First-principles data

r2SCAN meta-GGA predicts that an In atom (bonded to 5 O; to 6 O without the defect; 2.42 Å from the defect) at an O vacancy (charge +2; the missing O was bonded to 2 In and 1 Zn; nearest metals In at 2.2 Å, Zn at 2.3 Å, In at 2.4 Å, Ga at 3.2 Å and In at 3.5 Å) in amorphous InGaZnO4 of low density (4.75 g/cm³) (remark: not checked against measurements; a learned potential made the glass; includes a lasting rearrangement of the glass; without the cell's charged background, about 0.2 eV higher per unit of positive charge; with the core hole its sign may differ) has an initial-state In 1s binding-energy shift (relative to its element's mean in the defect-free film) of 0.08 eV and an initial-state In 1s binding-energy shift (relative to the same atom without the defect) of 0.28 eV.